First-principles data

Calculations on Ni3 Rh7 (space group P-1, #2) with r2SCAN meta-GGA yield a ΔH_f of 0.04 eV atom⁻¹.
With r2SCAN meta-GGA, we obtain for Cd3 Ce1 Cs2 F12 (space group R-3m, #166) a ΔH_f of -2.97 eV atom⁻¹.
Calculations on cubic perovskite CsHgF3 with r2SCAN meta-GGA yield a ΔH_f of -2.20 eV atom⁻¹.
With r²SCAN+rVV10, we obtain for Ag1 Cl6 Cs3 K2 (space group C2/m, #12) a ΔH_f of -1.98 eV atom⁻¹.